[r2SCAN + spin-orbit coupling] ordered ZnSnSb1.5P0.5 (space group C2), hole-type charge carriers (remark: The undoped crystal's own electrons and holes change the coefficient by 10 μV/K or more up to 10¹⁹ per cm³ at 600 K and up to 10¹⁹ at 900 K, and the second set's often at heavier doping and lower temperature too. Those values, of which some even have their sign reversed, hang on the gap, and on giving electrons and holes the same relaxation time. r2SCAN usually makes a gap too narrow. HSE06 gives these bands a gap of 0.55 eV): thermopower at 900 K for a doping level of 1e+18 cm⁻³ = -64 μV K⁻¹, thermopower at 900 K for a doping level of 1e+19 cm⁻³ = 101 μV K⁻¹, thermopower at 900 K for a doping level of 1e+20 cm⁻³ = 188 μV K⁻¹, thermopower at 900 K for a doping level of 1e+21 cm⁻³ = 84 μV K⁻¹